First-principles data

compound & space group & case & theory & remark & result \\
\hline
amorphous InGaZnO4 of low density (4.75 g/cm³) & - & O atom (bonded to 2 In and 2 Zn; 2.66 Å from the defect) at an O vacancy (charge +2; the missing O was bonded to 3 In and 1 Ga; nearest metals In at 2.0 Å, Ga at 2.2 Å, In at 2.4 Å, In at 2.8 Å and Zn at 3.5 Å) & HSE06 on r2SCAN geometries & such values missed their lab check; a learned potential made the glass & ¹⁷O QCC (C_Q) -4.18 MHz \\
reaction Al(CH3)3* → Al(CH3)2* + CH3* on Al/Ni-terminated NiAl(110) precovered with 3.7 (Cp) per nm² & - & lateral cell area: 1.64 nm² & rev-vdW-DF2 & the barrier may be too high, as the path starts above the reactants' lowest state; the saddle has no imaginary mode on a rigid slab; the saddle is mainly another motion than the bond's breaking & breaking Al-C bond distance at the TS 2.06 angstrom; net charge on the adsorbate at the saddle point (Bader partitioning) -0.13 e; ΔZPE‡ (forward) 0.04 eV \\
bare tungsten(110) & - & reaction [C5H14NSi]* + HfI4 → I* + [C5H14NSi]HfI3* at a full inhibitor layer of (dimethylamino)trimethylsilane (bound by SiMe3(NMe2) → SiC5H14N* + ½ H2; 2.0 per nm²), slab cell with a surface area of 1.48 nm² & r2SCAN+rVV10 & not checked against measurements; the top may be a constrained point on the way into the layer & energy of the transition state with respect to the separated reactants 0.57 eV; transition-state energy relative to the adsorbed state 1.03 eV \\
OH-terminated amorphous SiO2 (4.1 OH nm⁻²) & - & band of the O-H stretch of hydrogen-bonded OH bonded to Si (the highest in wavenumber of 3 such; one mode per cell) at the reacting site after the step O-H* + SiMe2(NMe2)2 → O-SiMe(NMe2)2* + CH4, A_cell = 1.5 nm² & rev-vdW-DF2 & one small patch, and a learned potential made the glass; the product may have lower forms & average interatomic distance in the bonds that stretch 0.995 angstrom \\
nitrided SiO2/Si(001) & - & O atom (bonded to 2 Si at 1.62 to 1.65 Å with an angle of 153°; 3.1 Å from the defect's centre; 0.9 Å into the amorphous SiO2 from the interface) at an N dangling bond (backed by two Si) with S in place of the N (charge 0; 2.1 Å into the amorphous SiO2 from the interface) in a stack & PBEsol ΔSCF on HSE06 geometries & atoms' shifts narrowly missed their lab check; one small model of the interface & O 1s core-level shift (CLS) referenced to the same atom in the defect-free cell 0.11 eV; initial-state part of the defect-induced O 1s BE shift (same atom, with vs. without the defect) 0.19 eV; final-state relaxation contribution to the O 1s BE shift vs. the same atom with no defect -0.08 eV \\
gas-phase reaction SiH3Cl + H2O → SiH2Cl(OH) + H2 & - & - & transition-state theory on PBE0-D3(BJ) & not checked against measurements; the barrier from the reactants' complex may be much higher & lg(k′/s⁻¹) at 200 °C and 100 Pa coreactant partial pressure, pseudo-first-order -10.3; lg(k′/s⁻¹) at 300 °C and 100 Pa coreactant partial pressure, pseudo-first-order -8.0; lg(k′/s⁻¹) at 400 °C and 100 Pa coreactant partial pressure, pseudo-first-order -6.3 \\
the gas-phase dissociative electron attachment e⁻ + ZrCl2(NMe2) → ZrCl2 + NMe2⁻ & - & - & CCSD(T)//ωB97X-D3(BJ) & not checked against measurements & Eth (thermochemical, 0 K) 3.76 eV \\
P21/c monoclinic phase of ZrO2 with Zn dopants at 9.38% of cation sites and charge-neutralizing O vacancies at 4.69% of sites & - & zero stress, one Zr29Zn3O61 special quasirandom structure (SQS) & r2SCAN+rVV10 & - & ρ 5.690 g/cm3; ω_eff of the polar phonons 338 cm⁻¹ \\
a-InGaZnO (In:Ga:Zn = 1:2:1) & - & Ga atom (bonded to 4 O; to 5 O without the defect; 2.35 Å from the defect) at an O vacancy holding two H (charge 0; as two H on metals; the missing O was bonded to 1 Ga and 3 Zn; nearest metals Zn at 1.7 Å, Zn at 1.9 Å, Zn at 1.9 Å, Ga at 2.4 Å and In at 3.5 Å) & LAK on r2SCAN geometries & such values missed their lab check; a learned potential made the glass; includes a lasting rearrangement of the glass & ⁷¹Ga quadrupole coupling constant (C_Q) 23.0 MHz \\
HfO2 in the antipolar Pbca structure with a cation-site Ce doping level of 6.25% & - & coherent with the (001) plane of the polar phase at +2% biaxial strain, in its own most stable orientation, one SQS supercell (Hf30Ce2O64) & r2SCAN+rVV10 & not checked against measurements & ΔE vs. polar Pca21 film -20.8 meV per formula unit \\
a-InGaZnO (In:Ga:Zn = 1:1:2) & - & O atom (bonded to 1 In and 3 Zn; 3.03 Å from the defect) at an O vacancy (charge +2; the missing O was bonded to 1 In and 2 Ga; nearest metals In at 2.2 Å, Ga at 3.0 Å, Ga at 3.0 Å, Zn at 3.1 Å and Ga at 3.4 Å) & LAK on r2SCAN geometries & such values missed their lab check; a learned potential made the glass & ¹⁷O QCC (C_Q) -1.58 MHz \\
the gas-phase dissociation Ru(CO)2(N2) → Ru(CO)(N2) + CO & - & - & B2GP-PLYP-D3(BJ)//ωB97X-D3(BJ) & not checked against measurements & BDE at 0 K 2.10 eV \\
hydroxylated m-HfO2(-111) with terminal and bridging OH coverages of 2.3 and 2.3 nm⁻² & - & C atom (in C2H6HfO2; bonded to 3 H and O; C-O 1.40 Å) of the adsorbed product of the step O-H* + O-Hf(OMe)3* → (O)2Hf(OMe)2* + MeOH (earlier: Hf(OMe)4 monomer binds at O-H and loses OMe as MeOH), at a coverage of 0.76/nm² & PBEsol ΔSCF on r2SCAN+rVV10 geometries & not checked against measurements; the product may have lower forms & binding-energy shift of the C 1s photoemission line relative to C attached to 3 H and one O in gaseous tetramethoxyhafnium -0.19 eV \\
a-InGaZnO (In:Ga:Zn = 1:1:4) & - & Zn atom (bonded to 4 O at 1.85 to 2.25 Å), quenched, defect-free, sample ID 2 & r2SCAN & such values missed their lab check; a learned potential made the glass & ⁶⁷Zn quadrupole coupling constant (C_Q) 34.4 MHz; electric field gradient asymmetry parameter 0.43 \\
monoclinic (P21/c) ZrO2 with Ge on 6.25% of the cation sites & - & clamped to the polar phase's (111) plane at +2% biaxial strain, in its own lowest orientation, one quasi-random Zr30Ge2O64 cell & LDA & not checked against measurements; the polar phase is strongly distorted & ΔE vs. polar Pca21 film 0.1 meV per formula unit \\
antipolar orthorhombic Pbca HfO2 with a lanthanum cation fraction of 18.8% and a compensating oxygen-vacancy concentration of 4.69% of O sites & - & zero stress, one Hf26La6O61 special quasirandom structure (SQS) & r2SCAN+rVV10 & not checked against measurements; the antipolar phase is strongly distorted & calculated bandgap energy (counting any defect levels) 4.00 eV \\
a-InGaZnO (In:Ga:Zn = 5:1:3) & - & O atom (bonded to 3 In and 1 Zn; 2.62 Å from the defect) at an O vacancy (charge 0; the missing O was bonded to 2 In, 1 Ga and 1 Zn; nearest metals Ga at 1.7 Å, Zn at 1.7 Å, In at 2.5 Å, In at 3.0 Å and Ga at 3.5 Å) & r2SCAN & not checked against measurements; a learned potential made the glass; with the core hole its sign may differ & initial-state chemical shift of the O 1s binding energy from its mean in the defect-free film 0.33 eV; initial-state chemical shift of the O 1s XPS binding energy from the same atom's defect-free value 0.10 eV \\
gas-phase dissociation SnF4(SMe2) → SnF4 + Me2S & - & - & PBE0-D3(BJ)//ωB97X-D3(BJ) & not checked against measurements & BDE at 0 K 1.03 eV \\
the reaction N2H4* + Br* → NH2NH* + HBr* on Mo(110) precovered with 3.6 Br per nm² & - & 1.12 nm² cell & rev-vdW-DF2 & this method missed its lab check on clean surfaces' barriers; the clean surface's value is doubtful & change in transition-state energy from the clean surface, with both energies relative to the gas 0.36 eV \\
amorphous In-Ga-O with In:Ga = 3:1 & - & O atom (bonded to 2 In and 1 Ga; to 3 In and 1 Ga without the defect; 1.90 Å from the defect) at an O vacancy (charge +2; the missing O was bonded to 2 In and 1 Ga; nearest metals In at 2.5 Å, In at 2.6 Å, Ga at 2.9 Å, Ga at 3.1 Å and In at 3.5 Å) & HSE06 on r2SCAN geometries & such values missed their lab check; a learned potential made the glass & ¹⁷O QCC (C_Q) 4.18 MHz \\
wurtzite-structure AlN containing 16.7 at.% calcium and 16.7 at.% hafnium relative to total cations & - & (0001) film, -1% epitaxial strain, one Al32Ca8Hf8N48 SQS supercell, single-domain state & r2SCAN+rVV10 & - & clamped-ion e33 -0.56 C/m²; e33^int 2.09 C/m²; clamped-ion elastic constant C33 386 GPa \\
the gas-phase dissociative ionization e⁻ + IrCl(PF3) → Ir(PF3)⁺ + Cl + 2 e⁻ & - & - & B2GP-PLYP-D3(BJ)//ωB97X-D3(BJ) & not checked against measurements & Eth (thermochemical, 0 K) 11.66 eV \\
gaseous B(OH)2 & - & - & PBE0-D3(BJ) & - & dipole moment 1.55 D; HOMO energy, E_HOMO -5.85 eV; calculated E_gap (HOMO-LUMO) 4.39 eV; E_ZPVE 83.4 kJ/mol; S°(298 K) 253 J/(mol K); harmonic ν̃ of the most intense IR band 1472 cm⁻¹ \\
organosilicate glass (SiCOH) with CH3/Si = 1/3 (Si30C10O55H30 model) & - & one Xe atom, at the bottleneck of one simulation cell, centered 1.43 Å from the nearest atom of the unperturbed glass, shortest guest–host contact Xe···H 2.93 Å & PBE0-D3(BJ) on r2SCAN+rVV10 geometries & not checked against measurements; the glass is a bond-switching model; the top is approximate, as no saddle converged & energy barrier for permeation from the gas phase to the highest saddle point on the most favourable path through the glass 0.16 eV; activation energy for diffusion, from the most stable site to the top of the easiest path through the glass 0.45 eV \\
wurtzite GaN & - & Ga-site K, total magnetic moment 1 μB for q = +1 and 2 μB for q = 0 & r2SCAN & the spin is unsure; may be a broken-symmetry spin state; such values missed their lab check & relaxation energy in charge state +1, from the equilibrium geometry of charge state 0 0.35 eV; S (q = +1, from the q = 0 geometry) 8.7; effective phonon energy at charge +1, +1/0 configuration coordinate 29 meV; relaxation energy in charge state 0, from the equilibrium geometry of charge state +1 0.32 eV; S (q = 0, from the q = +1 geometry) 7.9; effective phonon energy at charge 0, +1/0 configuration coordinate 28 meV \\
Ta(NH2)I4_ad + H_ad → Ta(NH2)I3_ad + HI_ad on TaN(10-11) (ε phase, N-terminated) & - & - & optB88-vdW//rev-vdW-DF2 & the same calculation in rev-vdW-DF2 missed its lab check; close to its periodic image, so may depend on the cell's size; the barrier may be far too high, as the path may not begin at the reactant's lowest pose; no saddle, and the path may rise further & peak energy of the proposed reaction pathway with respect to the separately adsorbed reactants 3.35 eV \\
Si(OEt)4 adsorbed on β-Si3N4(0001) with 6.0 NH2 and 6.0 NH per nm² & - & coverage 0.67 per nm², intact & RPBE-D3//r2SCAN+rVV10 & not checked against measurements & adsorption energy, negative when adsorption is favourable -0.86 eV \\
CuAl & C2/m, #12 & Al on the Cu site, Cu site with multiplicity 2 and Wyckoff letter a, axes chosen so that β = 125° & LAK + defect scattering theory & not checked against measurements & isotropic average of the dilute-limit defect resistivity per at.% 3.03 μΩ cm per at.% \\
CHC* → C2* + H* on IrAl(110) & - & - & non-spin-polarized r2SCAN+rVV10//rev-vdW-DF2 & the same calculation in rev-vdW-DF2 missed its lab check; these minima needn't be the lowest & ΔE‡_fwd relative to the local minimum adjoining the TS on the reactant side 1.070 eV; intrinsic reverse barrier from the local minimum adjoining the transition state on the product side 0.883 eV \\
the aqueous equilibrium [WO(C2O4)(OH)2(H2O)] + C2H2O4 ⇌ [WO2(C2HO4)(C2H2O4)(OH)(H2O)] & - & ligand, in any protonation state: oxalate & PBE0-D3(BJ)/SMD//B3LYP-D4 with 12 explicit outer waters & not checked against measurements, and ωB97M-V/SMD's mean absolute error on binding constants is 1.8 log units; a species often fell apart among outer waters; a species may have a lower form & logarithm of the equilibrium constant (log_10 K) at 25 °C -11.2 \\
threefold-coordinated Si atom with one dangling bond and three C neighbours, near the interface between SiO2 and 4H-SiC(11-20) & - & 0.8 Å into the 4H-SiC from interface 2, total charge 0, reaction: Si-H → bare Si + H in a nearby bond & r2SCAN & one path at one site in one model; the bonds that change differ from those named; an end point may not be fully relaxed; a higher saddle may be missing; more than one step, with one saddle converged; the path dips below its end; only H's modes are counted; the same calculation in HSE06 missed its lab check & ZPE correction to Ea,fwd with ordinary hydrogen (protium) -0.002 eV; zero-point vibrational energy (ZPVE) correction to the forward barrier height, deuterium case -0.001 eV; ZPVE correction to the reverse reaction barrier with H -0.020 eV; zero-point shift of the backward barrier, ²H -0.014 eV; ZPE(final state) − ZPE(initial state), H isotope 0.019 eV; zero-point energy contribution to ΔE of reaction, with deuterium 0.013 eV \\
oxygen-vacancy–hydrogen complex near the interface of an amorphous HfO2 film on amorphous InGa3Zn2O8 & - & 2.5 Å into the a-InGa3Zn2O8 from interface 1 & HSE06 & one site in one model; the passivant doesn't stay bonded at the defect; includes a wider rearrangement of the stack; not checked against measurements & hydrogen binding energy (positive when bound, relative to the free atom) for EF at the bottom of the conduction band of amorphous InGa3Zn2O8 2.96 eV \\